beta-Ga2O3 [C2/m], C on O's site next to a vacancy of O, on the O site with 4 Ga neighbours at a mean 2.01 Å and the O site with 3 Ga neighbours at a mean 1.87 Å, net spin 1 μB at charge -1 and 0 μB at charge -2, in a metastable form at charge -1 / DFT (r2SCAN) (remark: one charge is never the lowest (negative U); the host also self-traps holes; such energies were too low in their lab check) / vertical emission energy if radiative (hole capture at charge -2) 1.37 eV
RP-phase Sr5Ti4O13 with 1 Pb_Sr per 2 f.u., stress-free, space group P1, the ideal Ruddlesden-Popper cell's axes a ≤ b / PBEsol on r2SCAN+rVV10 geometries (remark: this method missed its lab check) / optical permittivity along a 6.15 / optical permittivity along b 6.09 / optical permittivity along c 5.95
rutile MgF2 [P42/mnm], Se on F's site / r2SCAN with HSE06 band edges (remark: this method missed its lab check on levels) / zero phonon line (hole capture at charge -1) 5.85 eV / relaxation energy (hole capture at charge -1) 2.02 eV / mean phonon energy (hole capture at charge -1) 45 meV / lower bound on the Huang Rhys factor (hole capture at charge -1) 44.8 / classical barrier to nonradiative capture (hole capture at charge -1) 1.83 eV / emission width at 300 K (hole capture at charge -1) 0.85 eV
reduced-density amorphous InGaZnO4 (ρ = 5.24 g cm⁻³), O atom (neighbours Ga at 1.91 Å (which has 4 O), In at 2.18 Å (5 O), In at 2.22 Å (6 O), In at 2.23 Å (6 O)), defect-free, quenched sample 8, 1 eV broadening, energy scale calibrated to ZnO's measured peak / r2SCAN with half a core hole (remark: not checked against measurements; a learned potential made the glass) / peak cross-section of the O K-edge absorption (1st of 2 peaks) 0.97 Mb / peak cross-section of the O K-edge absorption (2nd of 2 peaks) 1.21 Mb
ordered InAs0.25P0.75 [P-43m, #215], I on the P site, an ordered alloy, with the pure elements as reservoirs / hybrid DFT (HSE06) (remark: not checked against measurements) / formation energy with Fermi level in mid gap 0.52 eV / most stable charge with Fermi level in mid gap 2 e / formation energy with Fermi level at valence band top (charge +2) -0.62 eV
amorphous In-Ga oxide (In:Ga = 3:1), O atom (neighbours In at 2.12 Å (which has 6 O), In at 2.17 Å (6 O), In at 2.20 Å (5 O), In at 2.24 Å (7 O)), defect-free, quenched sample 6, 1 eV broadening, energy scale calibrated to ZnO's measured peak / LAK with a full core hole on r2SCAN geometries (remark: not checked against measurements; a learned potential made the glass) / peak cross-section of the O K-edge absorption (1st of 3 peaks) 1.18 Mb / peak cross-section of the O K-edge absorption (2nd of 3 peaks) 0.90 Mb / peak cross-section of the O K-edge absorption (3rd of 3 peaks) 0.73 Mb
In-Ga-Zn oxide (amorphous, 1:4:1 metal atomic ratio), O atom (bonded to 2 Ga and 1 Zn; 3.94 Å from the defect) at an O vacancy (charge 0; the missing O was bonded to 1 In and 2 Ga; nearest metals In at 1.2 Å, Ga at 1.6 Å, Ga at 3.2 Å, Ga at 3.3 Å and Ga at 3.4 Å) / HSE06 on r2SCAN geometries (remark: such values missed their lab check; a learned potential made the glass; includes a lasting rearrangement of the glass) / quadrupole coupling C_Q of ¹⁷O -5.52 MHz
quartz (SiO2) [P3_221, #154], Zr–Al defect pair (Zr_Si–Al_Si), net spin 2 μB at charge +1 and 1 μB at charge 0, in a metastable form at charge +1 / HISS (remark: the same atoms are lower as another defect; such values missed their lab check) / effective phonon energy (charge +1, along the +1/0 configuration coordinate) 27 meV / relaxation energy (charge 0, from the geometry of charge +1) 1.48 eV / Huang Rhys factor (charge 0, from the geometry of charge +1) 43 / effective phonon energy (charge 0, along the +1/0 configuration coordinate) 28 meV / emission width at 0 K (electron capture at charge +1) 0.60 eV